Simulation summary

a-Si3N4, H-on-N substitution, mean value for the sites sampled by DFT-HSE06 (remark: this method missed its lab check in oxides; a learned potential made the glass; only 3 of 6 sites gave a value) → vertical level above valence band (charge +2 to +1) 3.03 eV, vertical level below conduction band (charge +2 to +1) 1.33 eV
amorphous zirconium-oxygen (33.3 at.% Zr and 66.7 at.% O), W-on-Zr substitution, mean value for the sites sampled by DFT-HSE06 (remark: this method missed its lab check; a learned potential made the glass) → vertical level above valence band (charge 0 to +1) 2.61 eV, vertical level below conduction band (charge 0 to +1) 2.60 eV, vertical level above valence band (charge -1 to 0) 3.23 eV, vertical level below conduction band (charge -1 to 0) 1.98 eV